Simulation summary

We ran optB88-vdW//rev-vdW-DF2 on Ru(chd)(CO)3 adsorbed on Ru(10-11) (chd: 1,3-cyclohexadiene) (remark: the same calculation in rev-vdW-DF2 missed its lab check on binding energies; some starts fell apart, so it may be short-lived) and found that its harmonic free energy of adsorption at 10 Pa (200 °C) is -2.73 eV, its harmonic free energy of adsorption at 10 Pa (300 °C) is -2.41 eV and its harmonic free energy of adsorption at 10 Pa (400 °C) is -2.09 eV.
When RhF5 on the Al/Rh-terminated (110) surface of RhAl is calculated with r2SCAN+rVV10//rev-vdW-DF2 (remark: the same calculation in rev-vdW-DF2 missed its lab check on binding energies), the harmonic free energy of adsorption at 10 Pa (200 °C) is -6.59 eV, the harmonic free energy of adsorption at 10 Pa (300 °C) is -6.34 eV and the harmonic free energy of adsorption at 10 Pa (400 °C) is -6.09 eV.
When Si2H6(ads) on Cu(111) is calculated with r2SCAN+rVV10//rev-vdW-DF2 (remark: the same calculation in rev-vdW-DF2 missed its lab check on binding energies; an adsorbate has partly split), the harmonic free energy of adsorption at 10 Pa (200 °C) is -0.31 eV, the harmonic free energy of adsorption at 10 Pa (300 °C) is -0.06 eV and the harmonic free energy of adsorption at 10 Pa (400 °C) is 0.19 eV.
When SiH3CH2CHCH2 adsorbed on Ni/Si-terminated NiSi(111) is calculated with optB88-vdW//rev-vdW-DF2 (remark: the same calculation in rev-vdW-DF2 missed its lab check on binding energies; some starts fell apart, so it may be short-lived), the harmonic free energy of adsorption at 10 Pa (200 °C) is -0.33 eV, the harmonic free energy of adsorption at 10 Pa (300 °C) is -0.04 eV and the harmonic free energy of adsorption at 10 Pa (400 °C) is 0.25 eV.
When SiBrI3 on Si-terminated TiSi(210) (b < c < a setting) is calculated with rev-vdW-DF2 (remark: this method missed its lab check on binding energies; an adsorbate has partly split; some starts fell apart, so it may be short-lived), the harmonic free energy of adsorption at 10 Pa (200 °C) is -1.08 eV, the harmonic free energy of adsorption at 10 Pa (300 °C) is -0.82 eV and the harmonic free energy of adsorption at 10 Pa (400 °C) is -0.57 eV.
We ran r2SCAN+rVV10//rev-vdW-DF2 on CH3F(ads) on Ir(111) (remark: the same calculation in rev-vdW-DF2 missed its lab check on binding energies) and found that its harmonic free energy of adsorption at 10 Pa (200 °C) is 0.65 eV, its harmonic free energy of adsorption at 10 Pa (300 °C) is 0.84 eV and its harmonic free energy of adsorption at 10 Pa (400 °C) is 1.03 eV.
We ran RPBE//rev-vdW-DF2 on Al(CH3)F2* on Al-terminated Al3Ti(110) (remark: the same calculation in rev-vdW-DF2 missed its lab check on binding energies) and found that its harmonic free energy of adsorption at 10 Pa (200 °C) is 0.11 eV, its harmonic free energy of adsorption at 10 Pa (300 °C) is 0.37 eV and its harmonic free energy of adsorption at 10 Pa (400 °C) is 0.63 eV.
When MoOF2(ads) on Mo(110) is calculated with r2SCAN+rVV10//rev-vdW-DF2 (remark: the same calculation in rev-vdW-DF2 missed its lab check on binding energies; some starts fell apart, so it may be short-lived), the harmonic free energy of adsorption at 10 Pa (200 °C) is -3.20 eV, the harmonic free energy of adsorption at 10 Pa (300 °C) is -2.91 eV and the harmonic free energy of adsorption at 10 Pa (400 °C) is -2.63 eV.